formula & space group & method & remark & ΔE_mix vs. P-6 Ge3Si3N8 and P-6 Ge3Sn3N8 [meV atom⁻¹] \\
\hline
Ge3SnSi2N8 & Pm & HSE06 hybrid DFT & doubtful: it includes the strain energy of another functional's geometry & 58.29 \\